Simulation summary

[SG4] Sr5CaSSe3Te2 (Cm): E_f = -1.86 eV per atom
[PET-OMat-S (machine-learned potential)] IrCo5Al6 (Cmmm): E_f = -0.66 eV per atom
[DFT-r2SCAN] V9Ir (C2/m) (remark: doubtful: it includes the strain energy of another functional's geometry): E_f = -0.25 eV per atom
[LAK] Sr3Al2SnO9 (P-3m1) (remark: doubtful: it includes the strain energy of another functional's geometry): E_f = -2.76 eV per atom
[DFT-r2SCAN] Zn3Al2Te6 (R3): E_f = -0.56 eV per atom
[BLYP] MgPd2Ag6 (C2/m) (remark: doubtful: it includes the strain energy of another functional's geometry): E_f = -0.14 eV per atom
[OFR2] Ca2Mg3ZnIn (P-1) (remark: doubtful: it includes the strain energy of another functional's geometry): E_f = -0.22 eV per atom
[DFT-HSE06] InGeO3 (P-31m): E_f = -1.58 eV per atom
[MS-B86bl] TiPd2In (Fm-3m) (remark: doubtful: it includes the strain energy of another functional's geometry): E_f = -0.65 eV per atom
[r2SCAN+SOC] Sc5SbSe4 (Immm) (remark: doubtful: it includes the strain energy of another functional's geometry): E_f = -1.67 eV per atom
[DFT-HSE06] RbPdF6 (R-3m) (remark: doubtful: it includes the strain energy of another functional's geometry): E_f = -1.52 eV per atom
[DFT-PBEsol] Rb5CuBiSb (R3m): E_f = -0.30 eV per atom
[DFT-r2SCAN] MoRuNi (P21/m): E_f = -0.03 eV per atom
[SevenNet-l3i5 (machine-learned potential)] VPd6CuAu (Cm): E_f = -0.15 eV per atom
[DFT-PBEsol] CaLa4Ag5 (P4/mmm): E_f = -0.24 eV per atom
[vdW-DF-C09] ZnCu3O4 (Pm-3m): E_f = -0.99 eV per atom